Calculated properties

aqueous cleavage of the Si-O bond of Si-OH at a corner of the cube Si8O12, whose other corners bear H (a cluster model of SiO2) by HF, 3 added explicit waters, c(etchant) = 1 mol/L, along the associative path by ωB97M-V/C-PCM//B3LYP-D4 (remark: this method missed its lab check; in ωB97M-V/SMD it lies below a neighboring minimum, so is no barrier from that side) -> Gibbs energy of the third transition state relative to the separated reactants (Si-O breaks, 25 °C) 45.1 kJ/mol
titanium carbide TiC (Fm-3m), potassium at the titanium position by r2SCAN meta-GGA -> Bader charge of K 0.56 e, magnetic moment of K 0 μB, relaxation volume 12.2 Å³, shortest K-C distance 2.34 Å